Simulation summary

Crystal & Symmetry & Case & Method & Remark & Result \\
\hline
amorphous In-Zn oxide (In:Zn = 2:1) & - & O atom (neighbours In at 2.11 Å (which has 5 O), In at 2.14 Å (5 O), In at 2.16 Å (6 O), Zn at 2.39 Å (5 O)), defect-free, quenched sample 7, 1 eV broadening, energy scale calibrated to ZnO's measured peak & r2SCAN with half a core hole & not checked against measurements; a learned potential made the glass & oxygen K-edge photoabsorption cross section at peak 1 of 3 0.97 Mb; cross section at the 2nd of 3 maxima in the O K-edge NEXAFS 0.92 Mb; O K-edge XAS peak height (absolute cross section, 3rd of 3 peaks) 0.96 Mb \\
rutile SnO$_2$ & - & vanadium incorporated on the Sn sublattice, in its lowest form at each charge & DD-r2SCAN & the supercell may bias an open shell's anisotropy; not checked against measurements & lowest of the three principal elastic dipole components, charge -1, Fermi level pinned to the VBM (positive = lattice dilation) -4.1 eV; P$_2$ (principal elastic dipole components ordered P$_1$ ≤ P$_2$ ≤ P$_3$, positive = expansive), q = -1, E$_F$ = E$_{VBM}$ -3.6 eV; largest principal value of the elastic dipole tensor in charge state -1 with the Fermi level at the VBM (positive for lattice expansion) -2.2 eV \\
amorphous gallium-zinc oxide (1:5 Ga:Zn) & - & Zn atom (neighbours O at 1.92, 2.00, 2.14 and 2.41 Å; H at 1.61 Å; nearest metal Zn at 2.92 Å; 1.61 Å from the defect) at interstitial H (charge -1; as H on metal; nearest metals Zn at 1.6 Å, Zn at 1.6 Å, Zn at 2.8 Å, Zn at 2.9 Å and Zn at 3.2 Å) & LAK on r2SCAN geometries & such values missed their lab check; a learned potential made the glass; usually not the lowest form at this charge; includes a lasting rearrangement of the glass & ⁶⁷Zn quadrupole coupling constant (C_Q) -20.3 MHz; quadrupole asymmetry parameter η 0.62 \\
amorphous multicomponent oxide with In, Ga and Zn cations in a mole ratio of 1:3:2 & - & O atom (bonded to 1 In, 2 Ga and 1 Zn; 3.58 Å from the defect) at an O vacancy (charge +2; the missing O was bonded to 3 Ga and 1 Zn; nearest metals Ga at 2.1 Å, Ga at 2.3 Å, Ga at 2.3 Å, Zn at 2.4 Å and Ga at 3.0 Å) & r2SCAN meta-GGA & not checked against measurements; a learned potential made the glass; without the cell's charged background, about 0.2 eV higher per unit of positive charge; with the core hole its sign may differ & ΔE$_B$(O 1s, initial state) with respect to the pristine-film O average -0.07 eV; initial-state O 1s core-level binding energy shift relative to the same atom in the defect-free structure 0.07 eV \\
O vacancy plus added H and F near the interface between amorphous Al$_2$O$_3$ and the amorphous SiO$_2$ beneath it & - & 0.6 Å into the amorphous Al2O3 from interface 1 & HISS & one site in one model; includes a wider rearrangement of the stack; the same calculation in HSE06 missed its lab check & defect level (+2/0) above E$_V$ of a-Al$_2$O$_3$ 3.81 eV \\
a Si vacancy near the interface of Si3N4 on Si(001) & - & 2.5 Å into the Si from interface 1, at a site bonded to 4 Si, Fermi level at the VBM of Si, against Si & HISS & one site in one model; includes a wider rearrangement of the stack; the carrier is trapped on other atoms nearby; its rebonding leaves an atom further out short of a bond; not converged with the cell's size; not checked against measurements & ΔE$_f$, charge state +1 2.62 eV; ΔE$_f$, charge state -1 4.19 eV \\
F on N's site with added H near the interface of Al2O3 on GaN(0001) & - & 4.7 Å into the GaN from interface 1, the Ga face, (0001), of GaN against Al2O3 & r2SCAN meta-GGA & one site in one model; its depth differs with its charge; not checked against measurements & binding energy of H relative to a free H atom (positive if bound), charge state +2 before and after binding 0.16 eV; energy released on binding a free H atom when E$_F$ lies at the top of the GaN valence band 2.13 eV \\
nickel interstitial in amorphous Ta$_3$N$_5$ & - & charge +3, mean over cells' lowest sites & r2SCAN meta-GGA & a learned potential made the glass & q$_{Bader}$(Ni) 1.03 e; total spin moment of the cell 1 μ_B \\
α-Ga2O3 & R-3c & Co on Ga's site & G0W0@r2SCAN + r2SCAN relaxation energies & less sure for a partly filled d or f shell; the host's gap may be too narrow; not converged with the cell's size; not checked against measurements & (+/0) defect level above the top of the valence band 1.69 eV \\
gaseous TiMe & - & name: methyltitanium & binary-encounter-Bethe (BEB) theory on G0W0 levels//ωB97X-D3(BJ) & not checked against measurements & total electron ionization cross section at 50 eV 9.07 Å²; total electron ionization cross section at 70 eV 9.16 Å²; total electron ionization cross section at 100 eV 8.68 Å²; total electron ionization cross section at 200 eV 6.74 Å²; total electron ionization cross section at 500 eV 3.93 Å²; total electron ionization cross section at 1000 eV 2.38 Å² \\
amorphous indium-zinc oxide (1:5 In:Zn) & - & O atom (bonded to 4 Zn; 3.62 Å from the defect) at an O vacancy holding two H (charge 0; as two H on metals; the missing O was bonded to 4 Zn; nearest metals Zn at 1.9 Å, Zn at 1.9 Å, Zn at 2.3 Å, Zn at 2.4 Å and Zn at 3.1 Å) & r2SCAN meta-GGA & such values missed their lab check; a learned potential made the glass; the sign means little, as η is near 1 & nuclear quadrupole coupling constant C_Q of ¹⁷O 1.36 MHz; quadrupole asymmetry parameter η 0.95 \\
Ir & Fm$\bar{3}$m & Mn solute atom at the (111) surface, unreconstructed, with the B step (close-packed, with a triangular microfacet), on the vicinal (332) surface with terraces 12.5 Å wide, one Mn per 8.1 Å of step, with Mn in place of a top-layer Ir atom at the step's foot & r2SCAN+rVV10 on rescaled PBEsol geometries & - & magnetic moment on the Mn atom 3.6 μ_B \\